DFT results

L12 PtAu3, (111) slab; DFT (r2SCAN) (remark: on (111), with the saddle 0.47 eV below the gas); r2SCAN activation energy for H2S dissociation from the gas phase 0.00 eV
CoNi2 in No. 194, (0001) slab; DFT (r2SCAN) (remark: on (0001), with the saddle 0.40 eV below the gas); r2SCAN activation energy for H2S dissociation from the gas phase 0.00 eV
MnPd5Cd4 in No. 10, (001) slab; DFT (r2SCAN) (remark: on the second side of (001), with the saddle 0.03 eV below the gas); r2SCAN activation energy for H2S dissociation from the gas phase 0.00 eV
PtHg2 in No. 123, (100) slab; DFT (r2SCAN) (remark: on (100), with the saddle 0.05 eV below the gas); r2SCAN activation energy for H2S dissociation from the gas phase 0.00 eV